Calculated properties

OsAl [No. 221], interstitial chlorine atom, most stable site, Cl next to 2 Al and 4 Os; r2SCAN meta-GGA; d_min(Cl-Al): 2.11 Å; d_min(Cl-Os): 2.27 Å; distance from Cl to the nearest ideal Al lattice site: 1.50 Å